DFT (PBEsol) run on MgZn2SeTe2 (P3m1) (remark: without LO-TO splitting) finished: highest phonon wavenumber at q = 0 (without LO–TO splitting) = 290 1/cm
PET-MAD-S 1.6+D3(BJ) (machine-learned potential) run on trigonal AsSeCl (P3m1), (0001) biaxial strain, ε = -1.5% finished: V/N = 23.2 Å³/atom
DFT (PBEsol) run on tetragonal Pb2GeS2Se (I4/mmm) (remark: doubtful: the gap is so narrow that the bands may be inverted) finished: electron effective mass = 0.15 m_0
r²SCAN+SOC run on tetragonal Mg2CuSn (P4/mmm), using the Mg2AuSn cell parameters (remark: doubtful) finished: mean carrier speed at the Fermi energy = 10.34 10⁵ m/s
vdW-DF-cx run on monoclinic Cd2Ge2AsP3 (C2) finished: V/N = 23.4 Å³/atom
optB86b-vdW run on TaVMo2 (Cmmm) finished: average DOS within approximately ±0.2 eV of the Fermi level = 0.779 states/eV per atom, mean carrier speed at the Fermi energy = 5.270 10⁵ m/s
PET-OMAD-S (machine-learned potential) run on RhPtIrAl3 (P4mm) finished: bulk modulus B_0 = 199 GPa
PET-OMAD-S (machine-learned potential) run on Mg3Hg3Se5Te (P3m1) finished: C44 = 10.38 GPa, isotropic Poisson ratio (VRH) = 0.379, aggregate compressional wave velocity V_P = 3.227 km s⁻¹, transverse wave speed c_T in a polycrystalline solid = 1.425 km s⁻¹, θ_D from the mean sound velocity = 156.9 K
PBEsol+D3 run on rhombohedral Na2PbSnCl6 (R3) finished: bulk modulus B_0 = 21 GPa
DFT (r2SCAN) run on Rb2H2Te (C2/c), -0.8% biaxial strain in the (100) plane finished: lattice constant a = 10.71 Å, b-axis length = 5.962 Å, unit-cell edge length c = 10.38 Å, density = 3.185 g/cc, mean nearest-neighbour (NN) spacing = 2.438 Å, minimum first-shell coordination distance d_min of Rb = 3.501 Å
hybrid DFT (HSE06) run on hexagonal HfZr2RuN4 (P-6m2) finished: formation energy from the elements = -0.98 eV atom⁻¹
N12 run on LiNbO3-type MgSiO3 finished: bulk modulus B_0 = 241 GPa [experimental value: MgSiO3 (GdFeO3-type perovskite, Pnma): bulk modulus = 254 GPa (isothermal, from high-pressure compression)]
hybrid DFT (HSE06) run on CsAgH2I4 (I422) (remark: without LO-TO splitting) finished: highest phonon wavenumber at q = 0 (without LO–TO splitting) = 653 1/cm
PET-OMat-S (machine-learned potential) run on tetragonal Sr4ZnAu (P4/mmm) finished: formation energy from the elements = -0.27 eV atom⁻¹
PET-OMAD-S (machine-learned potential) run on zinc-blende GeC (F-43m) finished: isotropic Poisson ratio (VRH) = 0.186, aggregate compressional wave velocity V_P = 7.867 km s⁻¹, transverse wave speed c_T in a polycrystalline solid = 4.888 km s⁻¹, θ_D from the mean sound velocity = 702.9 K
DFT (r2SCAN) run on BaRhCoSb2 (I-4m2) finished: average DOS within approximately ±0.2 eV of the Fermi level = 0.543 states/eV per atom, spin polarisation in the vicinity of the Fermi level = 1.68 %, maximum spin magnetic moment on a single atom = 1.637 μB
G0W0+BSE run on ferroelectric LiNbO3 (R3c) finished: binding energy E_bind of the lowest momentum-direct exciton = 0.720 eV, energy of the first bright exciton = 5.189 eV, BSE refractive index at 589 nm = 2.272 [experimental value: refractive index = 2.2 (average index)]
HSE06+D3 run on trigonal Cd2Ga2S5 (P-3m1) finished: calculated minimum direct energy gap = 1.455 eV
r²SCAN+rVV10 run on monoclinic HfWS2Se2 (C2/m), using the HfTiS2Se2 cell parameters finished: frequency of the lowest Γ-point optical mode (negative values denote imaginary frequencies) = 38.21 1/cm
HSE06+D3(BJ) run on monoclinic Al4TeS3 (Cm) finished: bulk modulus B_0 = 34 GPa
TM run on Li2HfBr2I4 (C2/m) finished: formation energy from the elements = -1.34 eV atom⁻¹
hybrid DFT (HSE06) run on rhombohedral Sc4Au3 (R-3m) finished: calculated band gap = 0.00 eV
PET-OMAD-S (machine-learned potential) run on rhombohedral MgZn4S5 (R3m) finished: C44 = 23.15 GPa, isotropic Poisson ratio (VRH) = 0.322, aggregate compressional wave velocity V_P = 5.406 km s⁻¹, transverse wave speed c_T in a polycrystalline solid = 2.768 km s⁻¹, θ_D from the mean sound velocity = 340.9 K
DFT (PBEsol) run on tetragonal ZrTi2MoGe2 (P4mm) finished: bulk modulus B_0 = 160 GPa
hybrid DFT (HSE06) run on trigonal BaSr2As2 (P-3m1) finished: V/N = 36.5 Å³/atom
PET-MAD-S 1.6 (machine-learned potential) run on orthorhombic Cs2TiSe3 (Cmcm), (010) biaxial strain, ε = +1% finished: E_strained − E_unstrained = 0.923 meV/atom, average in-plane normal stress (+ tensile, − compressive) = 0.415 GPa
PET-OMat-S (machine-learned potential) run on tetragonal Cu3AsTe4 (I-42m) finished: formation energy from the elements = -0.05 eV atom⁻¹
DD-r²SCANH run on rhombohedral BeHg3TeS3 (R3m), -1.6% uniaxial strain parallel to [1-100] finished: calculated band gap = 1.26 eV
hybrid DFT (HSE06) run on tetragonal Mg2ZnCdIn2 (P-4m2) finished: average DOS within approximately ±0.4 eV of the Fermi level = 0.312 states/eV per atom, highest Gamma-point phonon wavenumber of the calculated cell = 211.8 1/cm
MACE-MPA-0 (machine-learned potential) run on tetragonal NaAgCaSnS4 (I-4) finished: formation energy from the elements = -0.89 eV atom⁻¹
DFT (PBEsol) run on tetragonal IrCu7 (P4/mmm) finished: frequency of the lowest Γ-point optical mode (negative values denote imaginary frequencies) = 109.7 1/cm, ρ_ph(300 K) in the ab plane = 6.801 micro-ohm cm, phonon-limited electrical resistivity ρ_c at room temperature = 6.786 micro-ohm cm, λ_ep = 0.159, electron mean free path at room temperature = 17.07 nm
hybrid DFT (HSE06) run on hexagonal ZrVAs2 (P63mc) (remark: not the ground state) finished: calculated band gap = 0.00 eV